Calculations on the (1 1 0) face of TaNbMo2 (space group P4/mmm) (t_film = 4.5 Å) with r2SCAN+SOC yield a surface formation energy of 2.86 J/m2.
Calculations on the (1 1 0) face of TiNb4 (space group C2/m) (t_film = 13.0 Å) with DFT-r2SCAN yield a surface formation energy of 2.45 J/m2.
Calculations on the (0 0 1) face of TiSi2-type TiGe2 (t_film = 10.9 Å) with r2SCAN+rVV10 (remark: doubtful: it includes the strain energy of another functional's geometry) yield a surface formation energy of 1.84 J/m2.
Calculations on the (11-20) face of Cs2PtF6 (space group P-3m1) (t_film = 12.4 Å) with TM (remark: doubtful: it includes the strain energy of another functional's geometry) yield a surface formation energy of 0.35 J/m2.
Calculations on the (1 1 0) face of YSO (space group Cmce) (t_film = 5.1 Å) with SCAN+rVV10 (remark: doubtful: it includes the strain energy of another functional's geometry) yield a surface formation energy of 1.31 J/m2.
Calculations on the (1 1 0) face of Ru3RhAl4 (space group P4/mmm) (t_film = 10.5 Å) with DFT (LDA) (remark: doubtful: it includes the strain energy of another functional's geometry) yield a surface formation energy of 2.63 J/m2.
With DFT-HSE06, we obtain for the (110) surface of SrCu3Ge2 (space group C2/m) (7.8 Å film) (remark: doubtful: it includes the strain energy of another functional's geometry) a surface formation energy of 1.01 J/m2.
Calculations on the (1 0 0) face of HfRuPdGa (space group I-4m2) (t_film = 10.5 Å) with optB88-vdW (remark: doubtful: it includes the strain energy of another functional's geometry) yield a surface formation energy of 2.02 J/m2.
Calculations on the (1 1 0) face of NbP2 (space group C2/m) (t_film = 6.0 Å) with DFT-HSE06 (remark: doubtful: it includes the strain energy of another functional's geometry) yield a surface formation energy of 1.70 J/m2.
With DFT-r2SCAN, we obtain for the (1 1 0) face of Nb4Mn5Al (space group P4/mmm) (t_film = 4.3 Å) (remark: doubtful: it includes the strain energy of another functional's geometry) a surface formation energy of 1.90 J/m2.
With DFT-HSE06, we obtain for the (0 1 0) face of IrPdSi2 (space group Pmc2_1) (t_film = 18.2 Å) (remark: doubtful: it includes the strain energy of another functional's geometry) a surface formation energy of 1.93 J/m2.
Calculations on the (1 0 0) face of BaAg5Zn2 (space group Immm) (t_film = 10.4 Å) with DFT-PBEsol yield a surface formation energy of 0.73 J/m2.